crystal  symmetry  system  functional  result
SrZrGe2O7  C2  (100) surface, ending in GeO over O  DFT (r2SCAN)  calculated gap at face 3.90 eV
double perovskite La₂O₆PtZn  -  N(O), site multiplicity 4, Wyckoff letter e, coordinates 0.26 0.7 0.05  hybrid DFT (HSE06)  transition level above valence band (+1/0) 0.88 eV; transition level below conduction band (+1/0) 2.47 eV; transition level above valence band (0/-1) 1.56 eV; transition level below conduction band (0/-1) 1.79 eV